Relaxed structures from a DFT study of a regular Ge-Ge bond near the interface of nitrided GeO2 on Ge(001)

They can include metastable forms and reference structures, such as a clean host or a free molecule. Learned potentials proposed many of the starting structures, and made any amorphous part.

A reaction's end (Ge125H7N9O56), relaxed in r2SCAN:
197
Lattice="11.3532 0 0 0 11.3532 0 0.4159 -0.037 28.0251" pbc="T T T"
O 5.646 5.491 0.268
O 5.4 11.35 0.285
O 11.272 6.285 0.362
Ge 1.213 0.989 0.904
Ge 6.9 6.613 0.875
Ge 4.364 10.015 0.873
Ge 1.409 7.123 0.997
Ge 10.665 10.633 0.976
Ge 9.493 3.556 1.102
Ge 4.452 4.43 1.063
Ge 7.651 1.904 1.301
Ge 5.807 8.476 2.14
Ge 0.129 2.751 2.256
Ge 8.6 5.557 2.276
Ge 0.153 8.732 2.3
Ge 8.79 0.059 2.365
Ge 5.769 2.874 2.449
Ge 2.888 5.724 2.375
Ge 2.907 11.305 2.354
Ge 10.045 7.13 3.58
Ge 7.275 9.89 3.594
Ge 4.346 1.386 3.738
Ge 1.499 4.217 3.694
Ge 4.379 7.159 3.71
Ge 10.126 1.441 3.863
Ge 7.194 4.297 3.856
Ge 1.569 9.942 3.865
Ge 2.93 2.823 5.143
Ge 0.099 5.695 5.062
Ge 8.642 8.493 5.085
Ge 5.842 11.308 5.067
Ge 8.653 2.859 5.208
Ge 5.776 5.746 5.184
Ge 3.003 8.517 5.203
Ge 0.157 0.013 5.251
Ge 7.232 1.381 6.541
Ge 4.362 4.26 6.546
Ge 1.551 7.053 6.537
Ge 1.562 1.435 6.633
Ge 10.074 4.304 6.568
Ge 7.228 7.14 6.575
Ge 4.44 9.943 6.571
Ge 10.059 9.906 6.559
Ge 5.804 2.823 7.93
Ge 0.147 8.486 7.948
Ge 3.009 -0.003 7.981
Ge 0.129 2.872 8.003
Ge 2.962 5.659 7.992
Ge 8.655 5.713 7.966
Ge 5.825 8.532 8.018
Ge 8.654 11.339 7.979
Ge 7.226 4.267 9.333
Ge 4.41 1.415 9.382
Ge 10.063 1.429 9.414
Ge 1.562 4.25 9.43
Ge 4.392 7.085 9.42
Ge 10.088 7.103 9.39
Ge 1.591 9.891 9.368
Ge 7.258 9.942 9.418
Ge 5.83 0.014 10.794
Ge 2.996 2.807 10.808
Ge 8.617 2.893 10.792
Ge 5.837 5.649 10.804
Ge 11.504 5.698 10.808
Ge 8.68 8.511 10.808
Ge 0.17 11.31 10.763
Ge 2.987 8.503 10.861
Ge 1.602 1.336 12.194
Ge 7.179 1.483 12.2
Ge 4.428 4.207 12.22
Ge 10.045 4.328 12.207
Ge 7.269 7.083 12.216
Ge 4.468 9.937 12.241
Ge 10.122 9.905 12.212
Ge 1.556 7.064 12.282
Ge 8.667 0.066 13.471
Ge 11.462 2.795 13.453
Ge 3.029 5.599 13.624
Ge 3.069 -0.018 13.68
Ge 5.76 2.804 13.749
Ge 8.671 5.755 13.721
Ge 5.893 8.498 13.651
Ge 11.472 8.467 13.717
Ge 10.042 1.456 14.899
Ge 1.524 4.099 14.884
Ge 7.349 10.039 14.945
Ge 7.273 4.232 15.05
Ge 4.458 7.043 15.021
Ge 1.649 9.881 15.03
Ge 4.373 1.361 15.294
Ge 9.98 7.207 15.304
Ge 11.557 0.075 16.177
Ge 0.337 5.713 16.234
Ge 8.722 2.85 16.392
Ge 6 5.782 16.437
Ge 2.776 8.128 16.391
Ge 2.513 2.54 16.545
Ge 9.046 9.251 16.533
Ge 5.967 11.257 16.545
O 1.665 6.791 16.615
O 7.198 7.03 16.927
N 1.21 1.317 17.224
N 10.457 10.293 17.204
H 9.648 3.689 17.265
O 4.995 10.065 17.452
Ge 7.242 1.573 17.829
O 11.512 4.788 17.76
O 5.329 5.27 18
O 5.727 2.503 18.067
N 2.934 3.581 18.076
O 3.226 8.146 18.101
N 8.107 9.354 18.158
Ge 7.347 7.742 18.539
Ge 4.685 3.775 18.642
O 1.416 10.183 18.748
Ge 1.624 0.575 18.825
Ge 4.587 8.966 18.761
Ge 11.123 9.589 18.786
Ge 1.495 4.427 18.851
O 11.206 7.847 18.915
O 3.31 0.864 19.166
O 5.785 7.815 19.278
N 8.251 1.111 19.354
O 8.418 6.742 19.445
Ge 8.471 10.599 19.519
O 1.835 5.917 19.687
O 8.658 3.994 19.925
O 0.659 3.549 20.102
O 10.088 10.193 20.08
O 0.64 0.831 20.24
Ge 0.462 6.86 20.237
O 4.203 9.697 20.286
O 4.852 3.777 20.392
Ge 4.006 0.026 20.542
O 7.246 10.082 20.634
Ge 8.551 2.397 20.688
Ge 8.842 5.59 20.655
O 5.496 0.891 20.76
O 10.524 5.94 21.014
Ge 0.355 2.252 21.184
Ge 5.499 2.514 21.433
O 1.213 7.842 21.461
O 10.016 2.207 21.664
O 7.199 2.646 21.82
O 3.001 0.137 21.943
O 7.816 5.695 22.086
Ge 7.208 9.968 22.37
O 1.42 2.347 22.599
O 8.075 8.46 22.635
O 4.388 2.525 22.798
H 5.791 10.059 22.878
Ge 2.951 1.521 23.006
Ge 7.253 7.008 23.104
Ge 1.442 7.414 23.128
O 5.527 7.387 23.053
O 8.245 11.21 23.079
O 1.707 5.669 23.4
O 2.878 8.21 23.729
O 11.342 8.065 23.869
H 0.811 2.403 24.414
Ge 4.366 7.514 24.361
O 3 0.784 24.57
O 7.497 6.758 24.795
Ge 8.473 11.241 24.814
Ge 2.545 5.125 24.875
O 4.117 5.875 24.936
O 0.397 10.781 24.912
H 10.908 1.606 25.09
Ge 11.005 9.229 25.14
O 9.166 1.482 25.161
O 2.886 3.423 25.163
N 0.507 1.932 25.263
O 9.324 9.774 25.29
H 6.911 4.033 25.53
O 6.873 11.145 25.555
Ge 1.742 0.291 25.72
O 4.744 8.534 25.733
N 7.891 4.155 25.756
O 10.14 5.813 25.755
H 0.473 2.611 26.017
Ge 8.405 5.869 25.972
O 5.091 1.899 26.214
O 1.484 5.589 26.152
Ge 8.723 2.698 26.406
O 2.328 10.047 26.366
Ge 3.505 2.558 26.62
O 11.358 8.262 26.565
Ge 11.452 6.507 26.659
Ge 6.299 0.809 26.869
Ge 3.594 9.043 26.998
N 2.294 1.309 27.217
O 10.124 3.299 27.313
O 8.205 6.876 27.399
N 7.708 1.718 27.522
O 2.799 7.58 27.619
H 10.542 10.279 27.612
O 3.752 3.772 27.853

A reaction's end (Ge125H7N9O56), relaxed in r2SCAN:
197
Lattice="11.3532 0 0 0 11.3532 0 0.4159 -0.037 28.0251" pbc="T T T"
O 5.459 0.154 0.196
O 5.654 5.5 0.238
O 11.328 6.13 0.282
Ge 1.145 0.996 0.826
Ge 6.942 6.621 0.785
Ge 4.485 10.132 0.787
Ge 10.082 4.629 0.944
Ge 4.461 4.416 0.998
Ge 10.618 10.638 0.955
Ge 1.452 7.091 1.143
Ge 7.624 1.859 1.159
H 8.699 2.952 1.421
Ge 0.166 2.907 2.09
Ge 5.87 8.528 2.053
Ge 8.785 0.102 2.343
Ge 0.091 8.736 2.293
Ge 2.899 11.336 2.256
Ge 5.784 2.859 2.357
Ge 2.954 5.675 2.424
Ge 8.544 5.755 2.446
Ge 7.298 9.919 3.579
Ge 4.348 1.397 3.678
Ge 10.131 1.576 3.73
Ge 1.53 4.198 3.71
Ge 4.435 7.211 3.655
Ge 10.035 7.236 3.707
Ge 7.184 4.272 3.822
Ge 1.592 9.955 3.79
Ge 5.84 11.329 5.028
Ge 0.174 0.097 5.126
Ge 2.966 2.82 5.142
Ge 0.118 5.708 5.061
Ge 5.795 5.768 5.141
Ge 8.668 2.889 5.181
Ge 3.02 8.538 5.156
Ge 8.642 8.597 5.155
Ge 7.241 1.399 6.505
Ge 4.382 4.293 6.522
Ge 1.574 7.08 6.512
Ge 4.445 9.961 6.54
Ge 10.096 10.015 6.536
Ge 1.569 1.439 6.601
Ge 10.08 4.324 6.558
Ge 7.235 7.155 6.564
Ge 5.817 2.845 7.901
Ge 0.16 8.531 7.907
Ge 3.007 0.001 7.958
Ge 8.661 0.031 7.972
Ge 0.136 2.877 7.978
Ge 2.97 5.678 7.973
Ge 8.662 5.731 7.957
Ge 5.819 8.541 7.995
Ge 7.232 4.278 9.32
Ge 4.414 1.429 9.35
Ge 10.068 1.453 9.411
Ge 1.566 4.26 9.404
Ge 4.395 7.097 9.408
Ge 10.102 7.132 9.359
Ge 1.599 9.9 9.358
Ge 7.263 9.95 9.386
Ge 0.166 11.311 10.75
Ge 5.827 0.015 10.765
Ge 2.995 2.813 10.785
Ge 8.617 2.907 10.787
Ge 5.834 5.652 10.79
Ge 11.509 5.71 10.784
Ge 8.677 8.518 10.786
Ge 2.984 8.503 10.853
Ge 1.599 1.338 12.175
Ge 7.176 1.479 12.178
Ge 4.419 4.212 12.207
Ge 10.049 4.338 12.192
Ge 7.273 7.078 12.199
Ge 4.468 9.937 12.224
Ge 10.114 9.901 12.198
Ge 1.559 7.06 12.277
Ge 11.451 2.787 13.439
Ge 8.656 0.058 13.458
Ge 3.024 5.591 13.634
Ge 5.888 8.484 13.634
Ge 5.748 2.793 13.72
Ge 8.671 5.748 13.713
Ge 11.454 8.448 13.703
Ge 3.059 11.328 13.661
Ge 10.033 1.442 14.892
Ge 1.51 4.078 14.88
Ge 7.351 10.012 14.927
Ge 7.267 4.209 15.021
Ge 4.467 7.034 15.034
Ge 1.627 9.869 15.001
Ge 4.367 1.353 15.267
Ge 9.978 7.182 15.315
Ge 11.543 0.054 16.175
Ge 0.32 5.661 16.267
Ge 8.704 2.831 16.386
Ge 6.022 5.749 16.437
Ge 2.74 8.114 16.358
Ge 2.503 2.519 16.529
Ge 9.04 9.225 16.53
Ge 5.958 11.242 16.507
O 1.664 6.745 16.573
O 7.281 6.919 16.959
N 1.203 1.298 17.207
H 9.63 3.683 17.245
N 10.443 10.276 17.207
O 4.931 10.124 17.443
Ge 7.22 1.534 17.816
O 11.518 4.732 17.805
N 2.938 3.58 18.031
O 5.372 5.197 17.99
O 5.678 2.409 18.077
O 3.132 8.213 18.07
N 8.073 9.319 18.131
Ge 7.318 7.711 18.545
Ge 4.678 3.725 18.625
Ge 4.53 8.985 18.716
Ge 11.084 9.588 18.812
O 1.363 10.216 18.825
Ge 1.536 0.613 18.853
Ge 1.535 4.418 18.878
O 11.197 7.846 18.92
O 5.693 7.771 19.137
O 3.203 0.914 19.27
N 8.152 1.051 19.375
Ge 8.397 10.542 19.528
O 1.876 5.958 19.621
O 8.316 6.805 19.616
O 8.544 3.956 19.834
O 0.398 0.921 20.136
O 10.013 10.146 20.095
Ge 0.479 6.837 20.216
O 0.968 3.551 20.279
O 4.143 9.667 20.265
O 4.805 3.741 20.372
Ge 3.9 -0.022 20.583
Ge 8.854 5.511 20.624
O 7.16 9.91 20.574
Ge 8.433 2.386 20.668
O 5.394 0.82 20.855
O 10.569 5.792 20.851
Ge 11.61 2.281 21.207
Ge 5.38 2.475 21.447
O 1.156 7.802 21.496
O 9.91 2.33 21.632
O 7.088 2.631 21.811
O 2.844 0.059 21.957
O 8.035 5.494 22.174
Ge 7.163 9.705 22.309
O 8.163 8.284 22.586
O 1.196 2.198 22.7
O 4.178 2.531 22.742
H 5.748 9.712 22.826
Ge 2.776 1.481 22.978
O 8.127 11.022 22.955
O 5.74 7.117 23.074
Ge 1.544 7.402 23.142
Ge 7.477 6.807 23.204
O 1.57 5.633 23.42
O 3.131 7.996 23.578
O 11.642 8.316 23.96
Ge 4.518 7.186 24.305
H 8.031 3.876 24.476
O 2.993 0.816 24.567
O 4.162 5.511 24.683
Ge 8.439 11.171 24.668
O 9.096 1.386 24.848
Ge 2.489 5.062 24.829
O 7.747 6.564 24.869
Ge 11.088 9.341 25.249
O 9.396 9.769 25.199
O 2.541 3.375 25.306
O 0.47 10.948 25.325
N 8.326 3.967 25.44
O 10.383 6.056 25.528
O 6.872 11.087 25.519
O 4.919 8.018 25.804
Ge 2.115 11.308 25.803
Ge 8.726 5.617 26.039
O 2.717 9.7 26.024
O 5.098 1.925 26.115
O 1.83 6.087 26.084
H 11.113 1.367 26.162
Ge 9.123 2.558 26.24
Ge 3.501 2.512 26.565
Ge 11.609 6.639 26.564
Ge 6.411 0.917 26.736
H 11.461 2.88 26.655
O 11.461 8.384 26.7
N 10.821 2.107 26.794
Ge 3.893 8.825 26.988
N 2.381 1.148 27.16
N 7.866 1.783 27.37
O 8.338 6.764 27.368
O 9.641 4.361 27.482
H 10.412 10.3 27.63
O 3.717 3.696 27.846
O 2.981 7.635 27.938

A reaction's end (Ge125H7N9O56), relaxed in HSE06:
197
Lattice="11.3532 0 0 0 11.3532 0 0.4159 -0.037 28.0251" pbc="T T T"
O 5.5 0.017 0.168
O 0.076 6.262 0.234
O 5.65 5.481 0.267
Ge 0.976 0.916 0.687
Ge 4.475 10.057 0.821
Ge 6.915 6.595 0.853
Ge 4.471 4.388 1.035
Ge 9.442 3.662 1.123
Ge 1.466 7.061 1.073
Ge 10.608 10.415 1.088
Ge 7.672 1.932 1.244
Ge 5.841 8.471 2.117
Ge 0.1 2.723 2.173
Ge 2.842 11.329 2.177
Ge 8.545 5.569 2.349
Ge 8.762 0.043 2.355
Ge 5.771 2.832 2.43
Ge 2.923 5.644 2.402
Ge 0.16 8.601 2.402
Ge 7.273 9.87 3.596
Ge 4.315 1.311 3.664
Ge 1.497 4.136 3.667
Ge 4.395 7.146 3.685
Ge 10.033 7.066 3.652
Ge 10.11 1.444 3.818
Ge 1.62 9.942 3.806
Ge 7.154 4.262 3.872
Ge 5.818 11.277 5.04
Ge 2.937 2.76 5.107
Ge 0.104 5.616 5.063
Ge 8.641 8.484 5.096
Ge 0.165 -0.001 5.183
Ge 8.643 2.838 5.194
Ge 5.758 5.735 5.183
Ge 3.01 8.505 5.173
Ge 7.215 1.354 6.509
Ge 4.341 4.234 6.515
Ge 1.552 7.029 6.496
Ge 10.072 9.906 6.527
Ge 1.551 1.403 6.603
Ge 10.065 4.264 6.57
Ge 7.22 7.123 6.568
Ge 4.434 9.918 6.557
Ge 5.794 2.807 7.895
Ge 0.148 8.469 7.909
Ge 8.65 11.328 7.946
Ge 0.125 2.837 7.988
Ge 2.951 5.64 7.963
Ge 8.651 5.696 7.95
Ge 5.817 8.514 8.005
Ge 2.995 11.326 7.956
Ge 4.396 1.405 9.346
Ge 7.21 4.252 9.303
Ge 1.58 9.87 9.343
Ge 10.049 1.41 9.395
Ge 1.548 4.238 9.402
Ge 4.379 7.067 9.395
Ge 10.085 7.096 9.359
Ge 7.252 9.933 9.387
Ge 11.509 11.289 10.736
Ge 5.819 0.009 10.757
Ge 2.985 2.8 10.774
Ge 8.604 2.886 10.763
Ge 5.826 5.637 10.776
Ge 11.498 5.692 10.779
Ge 2.974 8.489 10.835
Ge 8.672 8.505 10.773
Ge 1.587 1.33 12.154
Ge 7.161 1.481 12.167
Ge 4.408 4.206 12.188
Ge 10.03 4.329 12.171
Ge 7.26 7.079 12.178
Ge 4.454 9.935 12.202
Ge 10.105 9.892 12.185
Ge 1.545 7.057 12.26
Ge 8.65 0.062 13.433
Ge 11.444 2.791 13.408
Ge 3.054 -0.017 13.638
Ge 3.018 5.598 13.605
Ge 5.882 8.5 13.606
Ge 5.74 2.808 13.708
Ge 8.667 5.764 13.687
Ge 11.448 8.456 13.688
Ge 1.495 4.1 14.845
Ge 10.025 1.455 14.856
Ge 7.331 10.038 14.907
Ge 7.256 4.246 14.995
Ge 4.456 7.056 14.99
Ge 1.622 9.884 14.978
Ge 4.349 1.375 15.244
Ge 9.962 7.209 15.294
Ge 11.538 0.079 16.141
Ge 0.316 5.697 16.228
Ge 8.709 2.869 16.333
Ge 2.741 8.135 16.328
Ge 6.017 5.808 16.398
Ge 2.486 2.548 16.494
O 1.655 6.781 16.535
Ge 9.025 9.269 16.51
Ge 5.95 11.283 16.487
O 7.245 6.999 16.939
N 1.198 1.321 17.165
H 9.636 3.709 17.206
N 10.439 10.304 17.168
O 4.964 10.154 17.439
Ge 7.213 1.607 17.761
O 11.514 4.764 17.756
O 5.309 5.274 17.924
O 5.691 2.509 18.009
N 2.919 3.603 18
O 3.157 8.244 18.032
N 8.069 9.394 18.124
Ge 7.316 7.783 18.519
Ge 4.659 3.792 18.564
Ge 4.531 9.026 18.701
Ge 1.544 0.647 18.805
Ge 1.521 4.455 18.832
Ge 11.078 9.639 18.77
O 1.353 10.259 18.78
O 11.191 7.905 18.902
O 3.212 0.935 19.197
O 5.721 7.859 19.169
N 8.176 1.161 19.308
Ge 8.414 10.653 19.476
O 1.868 5.998 19.555
O 8.337 6.876 19.56
O 8.563 4.065 19.848
O 10.023 10.243 20.036
O 0.451 0.982 20.111
O 0.924 3.627 20.239
Ge 0.503 6.897 20.171
O 4.152 9.736 20.233
O 4.811 3.819 20.306
Ge 3.913 0.047 20.529
Ge 8.45 2.473 20.62
Ge 8.877 5.623 20.604
O 7.203 10.173 20.618
O 5.381 0.921 20.797
O 10.582 5.896 20.843
Ge 11.628 2.336 21.172
Ge 5.384 2.568 21.385
O 1.215 7.842 21.437
O 9.925 2.37 21.577
O 7.09 2.712 21.745
O 2.863 0.148 21.897
O 8.048 5.722 22.148
Ge 7.285 10.036 22.347
O 8.203 8.552 22.523
O 1.226 2.261 22.656
O 4.188 2.622 22.677
Ge 2.807 1.552 22.928
O 8.303 -0.028 23
O 5.742 7.288 23.018
H 5.902 10.052 22.952
Ge 7.481 7.084 23.079
Ge 1.543 7.426 23.086
O 1.604 5.657 23.321
O 3.105 8.051 23.555
O 11.592 8.336 23.846
Ge 4.508 7.258 24.244
O 3.093 0.875 24.494
O 4.171 5.568 24.557
Ge 8.58 0.111 24.716
Ge 2.503 5.097 24.753
O 7.835 7.014 24.762
H 7.134 4.274 24.981
O 9.237 1.7 25.097
Ge 11.16 9.41 25.14
O 9.533 10.059 25.192
O 0.654 10.954 25.201
O 2.588 3.434 25.301
O 6.996 11.277 25.476
N 7.94 4.341 25.584
O 10.321 5.968 25.692
Ge 2.287 11.316 25.732
O 4.961 7.988 25.771
Ge 8.583 5.984 25.927
O 1.791 6.177 25.909
O 2.892 9.724 25.949
O 5.106 1.943 26.121
Ge 8.68 2.895 26.311
H 11.27 0.777 26.414
Ge 3.506 2.539 26.571
Ge 11.624 6.672 26.583
O 11.44 8.423 26.559
Ge 6.355 0.902 26.787
H 11.229 2.331 26.964
Ge 3.956 8.788 26.981
N 2.489 1.106 27.134
N 11.18 1.358 27.248
O 9.895 3.72 27.321
N 7.723 1.868 27.448
O 8.301 6.839 27.427
H 10.246 1.199 27.608
O 3.752 3.699 27.85
H 10.38 10.009 27.782
O 2.974 7.638 27.863

A reaction's end (Ge125H7N9O56), relaxed in HSE06:
197
Lattice="11.3532 0 0 0 11.3532 0 0.4159 -0.037 28.0251" pbc="T T T"
O 5.55 0.178 0.22
O 5.654 5.497 0.253
O 0.144 6.248 0.265
Ge 1.162 0.964 0.82
Ge 6.955 6.598 0.773
Ge 4.543 10.151 0.771
Ge 4.465 4.43 1.026
Ge 10.641 10.609 0.956
Ge 9.739 4.155 1.119
Ge 1.499 7.127 1.105
Ge 7.499 1.722 1.169
H 8.662 2.844 1.579
Ge 5.886 8.512 2.042
Ge 0.191 2.823 2.143
Ge 2.927 11.322 2.243
Ge 0.144 8.731 2.302
Ge 8.815 0.064 2.357
Ge 5.769 2.88 2.404
Ge 2.957 5.708 2.419
Ge 8.521 5.735 2.463
Ge 7.299 9.896 3.579
Ge 4.338 1.389 3.691
Ge 1.536 4.213 3.694
Ge 4.447 7.211 3.66
Ge 10.062 7.218 3.674
Ge 10.137 1.54 3.765
Ge 1.609 9.966 3.8
Ge 7.168 4.283 3.866
Ge 5.844 11.319 5.025
Ge 2.953 2.822 5.136
Ge 0.119 5.701 5.054
Ge 8.654 8.566 5.135
Ge 0.179 0.073 5.151
Ge 8.669 2.884 5.187
Ge 5.774 5.771 5.169
Ge 3.031 8.538 5.155
Ge 7.241 1.391 6.501
Ge 4.365 4.287 6.529
Ge 1.578 7.076 6.501
Ge 4.45 9.958 6.541
Ge 10.095 9.987 6.533
Ge 1.565 1.443 6.604
Ge 10.086 4.321 6.556
Ge 7.24 7.151 6.564
Ge 5.815 2.841 7.892
Ge 0.165 8.519 7.902
Ge 3.011 0.003 7.951
Ge 8.664 0.022 7.96
Ge 0.135 2.879 7.98
Ge 2.963 5.678 7.974
Ge 8.666 5.728 7.952
Ge 5.826 8.541 7.993
Ge 4.415 1.431 9.342
Ge 7.231 4.277 9.306
Ge 1.6 9.9 9.346
Ge 10.065 1.45 9.401
Ge 1.562 4.263 9.403
Ge 4.395 7.098 9.398
Ge 10.106 7.129 9.353
Ge 7.266 9.953 9.38
Ge 0.168 11.314 10.735
Ge 5.83 0.022 10.754
Ge 2.996 2.817 10.773
Ge 8.616 2.908 10.774
Ge 5.837 5.654 10.775
Ge 11.508 5.711 10.78
Ge 2.986 8.508 10.84
Ge 8.682 8.521 10.772
Ge 1.6 1.344 12.157
Ge 7.174 1.487 12.168
Ge 4.423 4.216 12.189
Ge 10.044 4.342 12.18
Ge 7.274 7.086 12.179
Ge 4.468 9.945 12.206
Ge 10.117 9.908 12.183
Ge 1.56 7.066 12.262
Ge 8.659 0.067 13.44
Ge 11.451 2.792 13.419
Ge 3.062 -0.011 13.638
Ge 3.028 5.598 13.61
Ge 5.891 8.496 13.609
Ge 5.746 2.803 13.707
Ge 8.668 5.758 13.693
Ge 11.455 8.458 13.683
Ge 10.036 1.449 14.875
Ge 1.514 4.088 14.854
Ge 7.348 10.023 14.907
Ge 7.265 4.225 15.001
Ge 4.471 7.045 14.999
Ge 1.632 9.883 14.972
Ge 4.361 1.366 15.251
Ge 9.975 7.194 15.286
Ge 11.548 0.059 16.155
Ge 0.329 5.687 16.226
Ge 2.751 8.133 16.32
Ge 8.709 2.85 16.359
Ge 6.019 5.771 16.409
Ge 2.494 2.528 16.511
O 1.657 6.785 16.52
Ge 9.04 9.235 16.503
Ge 5.96 11.261 16.486
O 7.263 6.946 16.934
N 1.214 1.292 17.18
H 9.634 3.702 17.221
N 10.452 10.269 17.168
O 4.964 10.149 17.447
O 11.527 4.753 17.749
Ge 7.214 1.566 17.78
O 5.324 5.22 17.934
O 5.681 2.455 18.023
N 2.922 3.578 18.016
O 3.153 8.24 18.024
N 8.087 9.332 18.108
Ge 7.322 7.732 18.517
Ge 4.664 3.746 18.588
Ge 4.535 9.004 18.697
Ge 1.543 0.614 18.825
Ge 1.517 4.43 18.843
Ge 11.078 9.602 18.78
O 1.352 10.227 18.784
O 11.194 7.87 18.923
O 5.707 7.807 19.121
O 3.197 0.91 19.262
N 8.146 1.084 19.331
Ge 8.396 10.578 19.482
O 1.86 5.963 19.588
O 8.309 6.795 19.562
O 8.566 3.978 19.821
O 10.011 10.196 20.042
O 0.433 0.928 20.121
O 0.882 3.571 20.21
Ge 0.488 6.859 20.203
O 4.138 9.687 20.237
O 4.809 3.755 20.329
O 7.166 9.985 20.546
Ge 3.902 -0.009 20.573
Ge 8.434 2.405 20.632
Ge 8.864 5.536 20.594
O 5.38 0.854 20.832
O 10.566 5.837 20.834
Ge 11.605 2.291 21.17
Ge 5.379 2.505 21.416
O 1.185 7.801 21.479
O 9.908 2.311 21.587
O 7.085 2.658 21.759
O 2.875 0.073 21.964
O 8.044 5.546 22.138
Ge 7.178 9.769 22.275
O 8.177 8.347 22.5
O 1.217 2.232 22.638
O 4.176 2.559 22.702
H 5.763 9.741 22.796
Ge 2.781 1.51 22.949
O 8.107 11.088 22.952
O 5.798 7.149 23.097
Ge 1.562 7.42 23.128
Ge 7.534 6.877 23.158
O 1.596 5.658 23.406
O 3.157 8.011 23.534
O 11.65 8.342 23.918
Ge 4.537 7.218 24.279
H 8.109 3.926 24.447
O 2.96 0.915 24.564
O 4.188 5.543 24.635
Ge 8.436 11.247 24.656
Ge 2.512 5.131 24.831
O 7.97 6.71 24.794
O 9.05 1.463 24.889
O 9.412 9.849 25.142
Ge 11.087 9.38 25.19
O 0.5 10.966 25.282
O 2.53 3.473 25.383
N 8.315 4.027 25.431
O 6.878 11.131 25.521
O 10.488 5.927 25.678
Ge 2.123 -0.005 25.782
O 4.941 8.052 25.769
Ge 8.76 5.673 25.993
O 1.91 6.295 25.98
O 2.78 9.767 26.002
H 11.084 1.384 26.138
O 5.065 1.922 26.136
Ge 9.117 2.651 26.301
Ge 3.482 2.543 26.586
Ge 11.691 6.703 26.609
O 11.423 8.438 26.639
Ge 6.41 0.956 26.725
H 11.472 2.877 26.659
N 10.815 2.118 26.784
Ge 3.947 8.88 26.956
N 2.366 1.171 27.156
N 7.837 1.84 27.393
O 8.332 6.745 27.352
O 9.499 4.215 27.558
H 10.418 10.272 27.64
O 3.736 3.669 27.902
O 3.082 7.749 27.988
